Calculated properties

perovskite compound SrTiO3, (001) film clamped to the lattice of SrNbO3, space group Ima2, pseudocubic axes a ≤ b | r²SCAN+rVV10 (remark: not checked against measurements) | cell length a 4.019 Å | lattice parameter b 4.019 Å | unit-cell edge length c 3.813 Å | cell volume per formula unit 61.59 Å³ | mean angle subtended at a shared anion by adjacent octahedral cations 167.5 °
first intermediate in the aqueous cleavage of the Si-C bond of SiF3-CH3 (a cluster model of a low-k organosilicate) by water, 2 further explicit waters, in pure water, associative path; at this point: adduct | B3LYP-D4/C-PCM | Si–C distance to the leaving group 1.852 Å | length of the new Si-O bond 1.937 Å | angle between the newly bound group and the leaving group at the reaction center 92 °
bare, unpassivated amorphous InGaZnO4, surface Zn atom (bonded to 3 O, and to Cl of the adsorbate; 1.7 Å below the adsorbate-free surface's top heavy atom) beside reacted Si2Cl6 (split into Cl5Si2 (on O and Zn) and Cl (on Ga)), coverage 0.86 per nm² | HSE06 ΔSCF on r²SCAN+rVV10 geometries (remark: its lab check passed, but had no case like this; one small patch, and a learned potential made the glass; other products may be lower) | Zn 2p3/2 CLS relative to the substrate component 0.52 eV
self-trapped holes (a peroxide at charge +2) in amorphous In-Ga oxide (In:Ga = 3:1), on atoms within a few Å of an O site at the top of the valence band, originally bonded to In at 2.05 Å, In at 2.14 Å, In at 2.19 Å, Fermi level at the conduction band minimum, against the perfect film | r2SCAN (remark: a learned potential made the glass; not checked against measurements, and a related check on crystals missed; a single hole may be bound too weakly; one site in one model; a lower form of another sort isn't counted; the holes would rather be in the valence band) | E_form, charge state +1 1.70 eV
molybdenum (Mo) (Im-3m, no. 229), vacancy-mediated migration of tungsten, on Mo's site, paired with a vacancy of Mo | RPBE on r²SCAN geometries (remark: the same calculation in r2SCAN missed its lab check on differences between solutes) | Q with thermal equilibrium vacancies 4.23 eV | diffusion activation energy at constant vacancy concentration 1.44 eV
gaseous SBr2, name: sulfur dibromide | ωB97M-V//ωB97X-D3(BJ) | adiabatic ionization energy 9.17 eV
Mo((CH3)3CN)2(N(CH3)2)2 adsorbed on Si-terminated Mo3Si(110) | rev-vdW-DF2 (remark: this method missed its lab check) | energy of adsorption (negative = exothermic) -3.11 eV | formation energy referenced to solid Mo and gas-phase CH4, NH3 and H2 7.41 eV
Si(100)-(2×1), with one H on each dimer atom, etch step (*Si)2(*SiH)SiH + H2(g) → (*Si)2SiH2 + *SiH2 (H2 breaking the Si-Si dimer bond), 1.18 nm² cell | transition-state theory on RPBE//r²SCAN+rVV10 (remark: r2SCAN+rVV10 missed its lab check on barriers) | log10 of the rate per vacant site in s⁻¹ for barrier crossing from the gas phase, 1 Torr and 25 °C -40.0 | log10 of the rate per vacant site in s⁻¹ for barrier crossing from the gas phase, 1 Torr and 250 °C -20.8 | log10 of the rate per vacant site in s⁻¹ for barrier crossing from the gas phase, 1 Torr and 600 °C -10.6